DFT results

| Crystal | Space group | System | Method | Remark | Result |
|---|---|---|---|---|---|
| In6Se7 | P21/m | +1.6% biaxial strain in the (001) plane | r2SCAN | - | energy relative to the unstrained cell 2.967 meV/atom; mean in-plane stress, positive in tension 1.136 GPa |
| ordered Sc0.5In0.5N | R-3m | - | LDA | - | lowest optical phonon at the zone centre (negative if imaginary) 142.8 cm⁻¹ |
| Ge5Si | Imm2 | -3% uniaxial strain along [100] | Tersoff (force field) | - | energy relative to the unstrained cell 8.988 meV/atom; uniaxial stress, positive in tension -4.255 GPa |
| Ga2B3P5 | Imm2 | +1.2% uniaxial strain along [001] | PBE | doubtful: the gap is so narrow that the bands may be inverted | mean electron effective mass 0.33 m_e |
| gamma-trisilicon tetranitride | - | - | PBE | - | hole mass (harmonic mean over directions) 0.758 m_e |
| Si7C3 | R3m | +1.5% biaxial strain in the (0001) plane | PBE | - | calculated band gap 0.00 eV |
| CsNa2CuS2 | P4mm | - | LDA | - | volume 25.7 Å³/atom |
| LaThW2B8 | Amm2 | -0.75% biaxial strain in the (001) plane | PBEsol | - | volume 11.1 Å³/atom |